Crystal	Functional	Remark	Result
Pm-3m KMgF3(100)/Fd-3m Si(100) interface	r2SCAN+rVV10	-	work of separation per unit area 0.468 J/m2; closest atomic contact across the interface 2.49 Å; interface dipole potential -1.04 eV
P63/mmc Zr(10-11) on F-43m TiCoSb(110)	r2SCAN+rVV10 with HSE06 band edges	this method failed a lab check: a barrier's change between two metals on one substrate	electron injection barrier 0.554 eV; hole injection barrier 0.846 eV
Fm-3m Pt(111)/Pnnm Bi2O2S(110) interface, fit 2	r2SCAN+rVV10	this method failed a lab check: work of separation	work of separation per unit area 1.38 J/m2
P4_2/nmc ZrO2(001)/Fm-3m NaCl(100) interface	r2SCAN+rVV10	-	work of separation per unit area 0.247 J/m2; closest atomic contact across the interface 2.64 Å; interface dipole potential 0.396 eV
Im-3 IrP3(100) on Pm-3m BaSnO3(100)	r2SCAN+rVV10 with HSE06 band edges	-	valence band step from BaSnO3 to IrP3 3.19 eV; conduction band step from BaSnO3 to IrP3 1.31 eV
I4_1/a ZrGeO4(001)/F-43m YPtSb(100) interface	r2SCAN+rVV10	-	work of separation per unit area 1.05 J/m2; closest atomic contact across the interface 2.09 Å; interface dipole potential 0.522 eV
AlP0.0625As0.9375/GaAs on a (001) GaAs substrate	HSE06+SOC	-	conduction band step from AlP0.0625As0.9375 to GaAs -0.0673 eV; valence band step from GaAs to AlP0.0625As0.9375 -0.615 eV; calculated bandgap of AlP0.0625As0.9375 1.99 eV; calculated bandgap of GaAs 1.30 eV
Ibam Ba2ZnBi2(010)/I-42d CuInS2(101) interface	r2SCAN+rVV10	-	work of separation per unit area 0.917 J/m2; closest atomic contact across the interface 2.63 Å; interface dipole potential -2.39 eV
I-42m Cu2CdSiTe4(001) on Ima2 Ba2In2O5(100)	r2SCAN+rVV10 with HSE06 band edges	-	valence band step from Ba2In2O5 to Cu2CdSiTe4 0.840 eV; conduction band step from Ba2In2O5 to Cu2CdSiTe4 -0.200 eV
YVO4(100) with a Re(0001) overlayer	r2SCAN+rVV10 with HSE06 band edges	-	electron injection barrier 0.474 eV
R-3m Ba3P2O8(0001)/P3_221 SiO2(10-10) interface	r2SCAN+rVV10	-	closest atomic contact across the interface 1.62 Å
P6_3/mmc Ti3Al(0001)/Pnma LaYO3(110) interface	r2SCAN+rVV10	-	closest atomic contact across the interface 2.01 Å; interface dipole potential 3.40 eV